DFT (r2SCAN) gives the La-Ag-Al compound LaAg2Al2 (space group I4/mmm, #139) (uniaxial strain ε = +1% along [110]) an electronic density of states near the Fermi level (within about 0.2 eV) of 0.547 states/eV per atom, a strain-induced change in total energy of 0.426 meV per atom and a σ_uniaxial (tensile > 0) of 0.669 GPa. PET-OMAD-S (machine-learned potential) predicts that ordered Sc0.5In0.5N (space group Pmmn, #59) (uniaxial strain ε = -2% along [001]) has a strain-induced change in total energy of 4.422 meV per atom and a σ_uniaxial (tensile > 0) of -6.040 GPa. DFT (LDA) gives the Ta-Pd compound TaPd (space group P4/nmm, #129) an electronic density of states near the Fermi level (within about 0.2 eV) of 0.568 states/eV per atom and an average Fermi velocity of 4.478 10⁵ m/s. TM predicts that Al3 As5 B2 (space group Imm2, #44) has an E_form of -0.10 eV per atom. HISS predicts that Nb5Mo3 (space group P4/mmm) has a volume of 16.8 A^3/atom. PET-OMat-S (machine-learned potential) predicts that the titanium vanadium silicide Ti2VSi3 (space group Amm2, #38) has a frequency of the lowest Γ-point optical mode (negative values denote imaginary frequencies) of 147.5 1/cm. DFT (r2SCAN) predicts that Au4 In4 La1 Sc2 Y1 (space group C2/m, #12) has an E_form of -0.75 eV per atom. DFT (r2SCAN) predicts that H1 I2 K1 (space group I4/mcm, #140) ((001) biaxial strain, ε_∥ = +3%, ε_⊥ = 0) has an avg. NN distance r_NN of 2.384 Å, a minimum first-shell distance around K of 3.778 Å and a distance from potassium to the furthest atom in its first coordination sphere of 3.778 Å. r2SCAN+SOC gives the cobalt ruthenium silicide Co2RuSi2 (space group I4/mmm, #139) ((001) biaxial strain, ε_∥ = +2%, ε_⊥ = 0) a net spin moment of 0.36 μ_B/atom. HISS predicts that GaSb4As5 (space group Cm) has a calculated band-gap energy of 1.61 eV. hybrid DFT (HSE06) gives cubic Laves phase Be2Cu an E_form of -0.12 eV per atom. rVV10 gives α-quartz silica (pressurized to 8 GPa) a calculated band-gap energy of 6.22 eV. Experiment gives SiO2 (quartz, P3121) at ambient pressure a band gap of 9.0 eV (approximate). DFT (r2SCAN) predicts that Al1 As1 S4 (space group I-4, #82) has a crystal density of 2.627 g cm⁻³, an avg. NN distance r_NN of 2.197 Å, a lattice parameter a of 5.706 Å, a unit-cell edge length c of 8.935 Å and a mean bond length between the Al site and its 4 nearest neighbours of 2.266 Å. MACE-MPA-0 (machine-learned potential) gives Br1 La1 O2 Pb1 (space group I4mm, #107) a Hill shear modulus of 20.37 GPa, an E_VRH of 51.34 GPa, a c11 of 98.32 GPa, a c12 of 36.92 GPa, a c13 of 13.63 GPa and a c33 of 39.19 GPa. DFT-PBEsol gives MgSnP2 (space group I-42d) (+2.4% uniaxial strain along [110]) a strain-induced change in total energy of 2.850 meV per atom and a σ_uniaxial (tensile > 0) of 1.522 GPa. DFT (r2SCAN) predicts that Pt8Pd (space group I4/mmm) has an electronic density of states near the Fermi level (within about 0.2 eV) of 1.764 states/eV per atom. hybrid DFT (HSE06) gives AuPbSb (space group F-43m) a frequency of the lowest Γ-point optical mode (negative values denote imaginary frequencies) of 71.64 1/cm. WC gives 2H delafossite silver aluminate (applied [11-20]–[0001] shear of +3.38%) a calculated direct band gap of 2.510 eV. hybrid DFT (HSE06) gives the zirconium arsenide Zr2As (space group I4/mmm, #139) (uniaxial strain ε = -1% along [001]) an electronic density of states near the Fermi level (within about 0.2 eV) of 0.498 states/eV per atom, a strain-induced change in total energy of 1.562 meV per atom and a σ_uniaxial (tensile > 0) of -2.375 GPa. PET-MAD-S 1.6 (machine-learned potential) gives ordered Ba0.5Sr0.5In (space group P4/mmm, #123) a K_0 of 27 GPa. hybrid DFT (HSE06) predicts that the Ti-Ni-Au compound Ti2NiAu (space group P4mm, #99) ((100) plane strained biaxially by -2.4%) has an electronic density of states near the Fermi level (within about 0.2 eV) of 0.492 states/eV per atom, an average Fermi velocity of 4.064 10⁵ m/s, a strain-induced change in total energy of 11.03 meV per atom and an average in-plane stress (σ_xx + σ_yy)/2 (tensile > 0) of -4.900 GPa. rVV10 gives the aluminum hafnium nitride Al2HfN2 (space group C2/m, #12) a volume of 11.8 A^3/atom. DFT-PBEsol predicts that the rubidium niobium oxide Rb3NbO4 (space group Imm2, #44) has a volume of 23.7 A^3/atom. hybrid DFT (HSE06) predicts that Ca2Pd3Cu (space group R-3m) has an E_form of -0.70 eV per atom. MACE-MPA-0 (machine-learned potential) predicts that InB4N3As2 (space group R3m) (remark: doubtful: it relaxed to a cell whose proportions differ from the given one's by over 8%) has an E_form of 0.07 eV per atom. hybrid DFT (HSE06) gives Ga4AlN2As3 (space group R3m) a calculated band-gap energy of 0.00 eV. hybrid DFT (HSE06) predicts that magnesium acetylide (MgC2) (space group C2/m, #12) has a volume of 12.1 A^3/atom. DFT-PBEsol gives K3Bi3TeS2Se3 (space group Cm) a K_0 of 35 GPa. AM05 gives the Ba-Y-Au compound BaYAu2 (space group P4/mmm, #123) an E_form of -0.71 eV per atom. mBEEF predicts that the lanthanum platinum phosphide LaPtP (space group P-6m2, #187) has an electronic density of states near the Fermi level (within about 0.2 eV) of 0.402 states/eV per atom and an average Fermi velocity of 3.042 10⁵ m/s. hybrid DFT (HSE06) predicts that the Ti-Ru compound Ti5Ru (space group Cmmm, #65) (uniaxial strain ε = +3% along [100]) (remark: without LO-TO splitting) has a highest-frequency Γ mode without LO–TO splitting of 267 1/cm. DFT (r2SCAN) predicts that Cd5 Mg1 S4 Te2 (space group P3m1, #156) has a frequency of the lowest Γ-point optical mode (negative values denote imaginary frequencies) of 20.28 1/cm.